DFT results

## TiSiO4 in F-43m, (001) in-plane biaxial strain of +3%
PBE0 results
calculated bandgap: 6.27 eV

## LaCuOTe in P4/nmm
r²SCAN+D3(BJ)-ATM results
remark: without LO-TO splitting
maximum zone-center phonon frequency (no LO-TO splitting): 413 cm⁻¹

## Mg2ZnO3 in Cc, (001) in-plane biaxial strain of +1.2%
r2SCAN meta-GGA results
volume per atom: 12.0 A^3/atom

## Ba3Ti2S7 in I4/mmm, under 1 GPa pressure
DFT (PBEsol) results
average DOS within approximately ±0.4 eV of the Fermi level: 0.261 states/eV per atom

## K2PtCl6-type K2SiH6
HSE06 hybrid DFT results
calculated bandgap: 3.09 eV

## K4InBr5 in I4/m
DFT (PBEsol) results
elastic modulus C33: 38.92 GPa
elastic modulus C44: 4.33 GPa
Poisson's ratio (Voigt–Reuss–Hill average): 0.299
longitudinal sound velocity v_l (polycrystalline): 2.899 km s⁻¹
speed of sound (shear waves, polycrystal): 1.553 km s⁻¹
Debye temperature (elastic): 157.9 K

## Ba4MnZn3Ge4 in I-42m
BEEF-vdW results
magnetic moment per atom: 0.38 Bohr magnetons per atom

## CaLaCuGa in F-43m
vdW-DF-C09 results
K_0: 57 GPa

## AgLa2Y in P4mm
DFT-LDA results
volume per atom: 27.4 A^3/atom

## Rb2InBiBr4Cl2 in P1
DFT (PBEsol) results
K_0: 15 GPa

## BaCd2Sb in P4mm
AM05 results
formation enthalpy: -0.35 eV per atom

## GaAlNP in P3m1, uniaxial [11-20] strain of -1.5%
HSE06 hybrid DFT results
calculated bandgap: 0.00 eV

## wurtzite CdS in P63mc, uniaxial [11-20] strain of +2%
PET-OMAD-S (machine-learned potential) results
mean phonon thermal conductivity κ_ph at a temperature of 300 K: 14.95 W/m-K
phonon thermal conductivity κ_ph in the plane normal to c at room temperature: 14.39 W/m-K
lattice thermal conductivity in the c direction at room temperature: 16.06 W/m-K
average κ_L at room temperature (isotopically pure): 15.71 W/m-K
experiment: unstrained CdS (P63mc): thermal conductivity 0.2 W/(cm K), or 20 W/(m K) (300 K); unstrained CdS (greenockite, P63mc): thermal conductivity 14 W/(m K) (in the basal plane); unstrained CdS (wurtzite, P63mc): thermal conductivity 0.2 W/(cm K) (along c)

## Ti2PdNi3Al2 in P-4m2, +4.5% [001]/[100] shear strain
DFT-LDA results
average DOS within approximately ±0.2 eV of the Fermi level: 0.783 states/eV per atom

## W2GeSi3 in P4mm
DFT (PBEsol) results
Debye temperature (elastic): 574.8 K

## InO in I4/mmm, (001) in-plane biaxial strain of +1%
PBEsol on HSE06 bands + SOC results
one-third of the trace of the electron mobility tensor at room temperature: 717.0 cm2/V·s
μ_n (∥ strain plane, avg., 300 K): 489.0 cm2/V·s
electron mobility perpendicular to the strained plane at room temperature: 1173 cm2/V·s
300 K hole mobility μ_p, avg. over crystal directions: 92.94 cm2/V·s
average μ_h in the strain plane at room temperature: 10.26 cm2/V·s
hole mobility μ_h normal to the plane of strain at room temperature: 258.3 cm2/V·s